{"compound": "ordered Cd0.25Zn0.75O", "space_group": "Amm2", "system": "+4.5% isotropic strain within the (001) plane", "method": "DFT-PBE", "energy difference ΔE with respect to the unstrained lattice [meV/atom]": 12.03, "direction-averaged in-plane stress σ_ip (positive for tension) [GPa]": 3.133}
{"compound": "LuY2N3", "space_group": "Immm", "method": "DFT-PBE", "density [g cm⁻³]": 7.612, "avg. NN distance r_NN [Å]": 2.417, "lattice parameter a [Å]": 3.436, "b-axis length [Å]": 4.862, "c [Å]": 10.31, "avg. NN distance at the Y site (6 neighbors) [Å]": 2.438}
{"compound": "high quartz (silicon dioxide)", "system": "-3.6% isotropic strain within the (11-20) plane", "method": "DFT-PBEsol", "electron band mass [m_e]": 0.53, "measured": "SiO2 (amorphous): electron mass = 0.5 m_e (film, tunnelling effective mass, thermally grown thin oxide, Fowler-Nordheim tunnelling)"}
{"compound": "IrNi7Si8", "space_group": "Cm", "method": "DFT-PBEsol", "shortest Si–X distance (X in the first shell) [Å]": 2.246, "longest Si bond length in the first coordination shell [Å]": 2.714}
{"compound": "TaAsF", "space_group": "P3m1", "method": "PBE+D3(BJ)", "near-Fermi-level density of states (DOS, window half-width ≈ 0.2 eV) [states/eV per atom]": 0.292, "Fermi velocity averaged over the Fermi surface [10⁵ m/s]": 7.156}
{"compound": "SnHf3O8", "space_group": "P3m1", "method": "DFT (LDA)", "electron band mass [m_e]": 1.07}
{"compound": "ordered Nb0.5Ta0.5O2", "space_group": "Cmmm", "system": "under 2 GPa", "method": "RPBE", "volume per atom [Å3/atom]": 12.1}
{"compound": "STO (SrTiO3)", "space_group": "P4/mbm", "system": "in the unit cell of SrHfO3", "method": "DFT (LDA)", "remark": "doubtful", "direction-averaged hole mass m_h (harmonic mean) [m_e]": 1.227}
{"compound": "ordered Hg0.5Zn0.5S", "space_group": "R3m", "method": "DFT-PBEsol", "theoretical energy band gap [eV]": 0.24}
{"compound": "VSnSe4", "system": "free-standing 2D crystal, uniaxial strain ε_xx = +2%, x ∥ shortest lattice vector", "method": "DFT-PBE", "near-Fermi-level density of states (DOS, window half-width ≈ 0.2 eV) [states/eV per atom]": 0.486}
{"compound": "Cs2PbZnBr6", "space_group": "Pmm2", "system": "under 1 GPa", "method": "HSE06@PBE", "theoretical E_g^dir [eV]": 2.381}
{"compound": "manganese mononitride (MnN)", "space_group": "Fm-3m", "method": "DFT (r2SCAN)", "remark": "doubtful: it includes the strain energy of another functional's geometry", "E − E_ZB [meV/atom]": -546.7}
{"compound": "Pb2ZrHfO6", "space_group": "P4/mmm", "system": "under 9 GPa", "method": "DFT (LDA)", "volume per atom [Å3/atom]": 13.1}
{"compound": "Fe2CoNiB4", "space_group": "Pm", "method": "DFT-PBEsol", "near-Fermi-level density of states (DOS, window half-width ≈ 0.2 eV) [states/eV per atom]": 0.516, "spin polarisation near the Fermi level [%]": -60.81, "maximum spin magnetic moment on a single atom [μB]": 0.570}
{"compound": "CuAu-ordered Al0.5Ga0.5As", "method": "GFN1-xTB (tight binding)", "volume per atom [Å3/atom]": 22.8}
{"compound": "HgZn4S3Se2", "space_group": "Cm", "system": "+2% biaxial strain in the (0001) plane, other dimensions held", "method": "HSE06@PBE", "theoretical energy band gap [eV]": 1.09}
{"compound": "GaTe", "system": "sheet, +6% biaxial strain in its plane", "method": "PBE+D4", "theoretical E_g^dir [eV]": 0.932}
{"compound": "MnZnTe2", "space_group": "R-3m", "system": "+2.4% uniaxial deformation along [0001]", "method": "DFT (r2SCAN)", "magnetic moment [μ_B/atom]": 1.09}
{"compound": "CdHgSe2", "space_group": "R3m", "method": "DFT-PBEsol", "polycrystalline shear modulus in the Voigt-Reuss-Hill approximation [GPa]": 14.59, "modulus of elasticity (Hill average) [GPa]": 40.01, "E − E(Pmn21) [meV/atom]": -1.06, "ν (Hill average)": 0.371, "longitudinal wave speed c_L in a polycrystal [km s⁻¹]": 3.228, "isotropic aggregate V_S [km s⁻¹]": 1.460}
{"compound": "Ge2Si", "space_group": "C2/m", "system": "+0.5% isotropic strain within the (001) plane", "method": "DFT-PBE", "energy difference ΔE with respect to the unstrained lattice [meV/atom]": 0.529, "direction-averaged in-plane stress σ_ip (positive for tension) [GPa]": 0.744}
{"compound": "β-diniobium nitride", "system": "-2.4% isotropic strain within the (0001) plane", "method": "PET-OMAD-S (machine-learned potential)", "volume per atom [Å3/atom]": 12.9}
{"compound": "GaAl6SbAs6", "space_group": "Cm", "method": "rSCAN", "theoretical E_g^dir [eV]": 1.422}
{"compound": "TaS2", "system": "sheet, +0.75% biaxial strain in its plane", "method": "DFT-PBEsol", "avg. NN distance r_NN [Å]": 2.462, "z_max − z_min of the atomic positions [Å]": 3.044, "shortest S–X distance (X in the first shell) [Å]": 2.462, "longest S bond length in the first coordination shell [Å]": 2.462}
{"compound": "ordered GeS0.25Te0.75", "space_group": "Pm", "method": "rev-vdW-DF2", "theoretical E_g^dir [eV]": 0.315}
{"compound": "V2MnCoAs2", "space_group": "R3m", "method": "DFT-PBE", "polycrystalline shear modulus in the Voigt-Reuss-Hill approximation [GPa]": 82.66, "modulus of elasticity (Hill average) [GPa]": 215.2, "elastic stiffness coefficient c11 [GPa]": 291.0, "elastic stiffness coefficient c12 [GPa]": 126.3, "elastic stiffness coefficient c13 [GPa]": 122.9}
{"compound": "WTeO6", "space_group": "P4mm", "method": "HSE06@PBE", "theoretical E_g^dir [eV]": 3.201}
{"compound": "Ag3In3BiSb", "space_group": "Pmm2", "method": "DFT (r2SCAN)", "remark": "doubtful: the k-mesh, or the interpolation on it, may be too coarse", "near-Fermi-level density of states (DOS, window half-width ≈ 0.2 eV) [states/eV per atom]": 0.357}
{"compound": "ordered Hf0.25Ti0.75Si2", "space_group": "Imm2", "system": "+1.5% [001]/[010] shear strain", "method": "DFT-PBE", "near-Fermi-level density of states (DOS, window half-width ≈ 0.4 eV) [states/eV per atom]": 0.291, "energy difference ΔE with respect to the unstrained lattice [meV/atom]": 1.234, "σ_shear [GPa]": 1.751}
{"compound": "CsRbPb2I6", "space_group": "P4/mmm", "system": "in the unit cell of CsRbPb2Br6", "method": "DFT-PBEsol", "avg. NN distance r_NN [Å]": 3.170, "avg. NN distance at the I site (2 neighbors) [Å]": 2.931}
{"compound": "rock-salt titanium mononitride", "method": "DFT (r2SCAN)", "near-Fermi-level density of states (DOS, window half-width ≈ 0.2 eV) [states/eV per atom]": 0.395, "Fermi velocity averaged over the Fermi surface [10⁵ m/s]": 7.495}
{"compound": "KNiTiO4", "space_group": "Pnma", "method": "PBE+U", "maximum spin magnetic moment on a single atom [μB]": 1.270}
{"compound": "yttrium dicarbide (YC2)", "space_group": "P6/mmm", "system": "in the unit cell of YB2", "method": "DFT-PBE", "near-Fermi-level density of states (DOS, window half-width ≈ 0.2 eV) [states/eV per atom]": 0.451}